Simulation summary

| compound | system | functional | remark | W 4f7/2 binding energy (referenced to the Fermi level, calibrated to one measured line) [eV] | W 4f7/2 chemical shift referenced to the substrate's own W 4f7/2 line [eV] | W 4f7/2 CLS in the initial-state approximation, relative to the substrate peak [eV] | W 4f7/2 XPS shift due to final-state effects, measured from the substrate's own peak [eV] |
|---|---|---|---|---|---|---|---|
| bare W(110) | surface W atom (bonded to H and 10 W; level with the adsorbate-free surface's top heavy atom; one of 2 alike) beside reacted HI (split into I (on W) and H (on W)), coverage 0.88 per nm² | r2SCAN ΔSCF on r2SCAN+rVV10 geometries | its lab check passed, but had no case like this; other products may be lower | 31.20 | -0.19 | -0.05 | -0.14 |